V_W in the near-interface region of amorphous HfO2 on a WSe2 monolayer (z = 3.2 Å into the ML WSe2 from interface 2, site with 6 Se nearest neighbours) was studied in r²SCAN+rVV10 (remark: one site in one model; the carrier is trapped on other atoms nearby; not converged with the cell's size; a broken-symmetry spin state; the same calculation in HSE06 missed its lab check), where its trap level Et(-2/-3) measured from EV of the WSe2 monolayer equals 0.90 eV.